## first intermediate in the aqueous cleavage of the Ti-O bond of Ti(OH)3-OTi(OH)3 (a cluster model of TiO2) by oxalic acid, 3 further explicit waters, etchant at 1 mol/L, a path on which the metal first binds the new group; at this point: with the bond whole and a new group other than water on the metal
B3LYP-D4/C-PCM results
Ti-O bond distance (bond to the leaving group): 1.822 Å

## the second intermediate in the aqueous cleavage of the Ti-O bond of TiF3-OSi(OH)3 (a cluster model of a silicate of Ti) by HF2⁻, 3 further explicit waters, etchant at 1 mol/L, a path on which the metal first binds the new group; at this point: with the bond whole and a new group other than water on the metal
B3LYP-D4/C-PCM results
Ti-O bond distance (bond to the leaving group): 1.895 Å